When randomly placed C atoms on Si sites in TiSi2 (Fddd) (6.2 per 100 lattice sites, or 9% of the Si sites, atoms at rest, averaged over directions) is calculated with LDA + Kubo-Greenwood on PBEsol geometries (remark: not checked against measurements), the residual electrical resistivity is 59.2 uOhm cm and the specific residual resistivity of the defects ρ_0/c is 9.6 μΩ cm per % of sites.
We ran r²SCAN + Kubo-Greenwood on PBEsol geometries on Ir65O35 with an amorphous structure (melt-and-quench structure, atoms held fixed) (remark: this method missed its lab check on glasses; its elements have begun to separate, so it may depend on the cell's size; a learned potential made the glass) and found that its ρ_0 is 169 uOhm cm.
When O atoms dispersed at random in the lattice interstices of Mo (Im-3m) (concentration of 6.0 per 100 host sites, no thermal vibrations, isotropic average) is calculated with LDA + Kubo-Greenwood on PBEsol geometries (remark: not checked against measurements; not fully relaxed), the residual electrical resistivity is 42.1 uOhm cm and the specific residual resistivity of the defects ρ_0/c is 7.0 μΩ cm per % of sites.
When aluminum atoms randomly occupying ruthenium lattice sites in Al3Ru2 (I4/mmm) (Ru-site fraction 15%, overall site fraction 6.0/100, no phonons, direction-averaged) is calculated with r²SCAN + Kubo-Greenwood on PBEsol geometries (remark: not checked against measurements), the residual electrical resistivity is 196 uOhm cm and the specific residual resistivity of the defects ρ_0/c is 33 μΩ cm per % of sites.
We ran PBEsol + Kubo-Greenwood on randomly placed Nb vacancies in Al3Nb (I4/mmm) (D022 structure, 6.2 per 100 lattice sites, or 25% of the Nb sites, atoms at rest, averaged over directions) (remark: not checked against measurements; the true value may be far higher, owing to localization; may be somewhat high, as the method gives the perfect crystal a resistivity too; the host has few or slow carriers, so it may be off severalfold) and found that its residual electrical resistivity is 338 uOhm cm and its specific residual resistivity of the defects ρ_0/c is 54 μΩ cm per % of sites.
We ran PBEsol + Kubo-Greenwood on aluminum atoms randomly occupying molybdenum lattice sites in AlMo3 (Pm-3n) (Mo-site fraction 8%, overall site fraction 6.2/100, no phonons, direction-averaged) (remark: not checked against measurements) and found that its residual electrical resistivity is 128 uOhm cm and its specific residual resistivity of the defects ρ_0/c is 20 μΩ cm per % of sites.
We ran PBEsol + Kubo-Greenwood on randomly distributed Si vacancies in IrSi (Pnma) (Si-site fraction 24%, overall site fraction 12.0/100, no phonons, direction-averaged) (remark: not checked against measurements; part may come from the host's own distortion; a cell changed shape, which a film might not allow) and found that its residual electrical resistivity is 177 uOhm cm and its specific residual resistivity of the defects ρ_0/c is 15 μΩ cm per % of sites.
We ran r²SCAN + Kubo-Greenwood on PBEsol geometries on aluminum atoms randomly occupying tungsten lattice sites in W2N (I41/amd) (W-site fraction 18%, overall site fraction 12.0/100, no phonons, direction-averaged) (remark: not checked against measurements) and found that its residual electrical resistivity is 138 uOhm cm and its specific residual resistivity of the defects ρ_0/c is 12 μΩ cm per % of sites.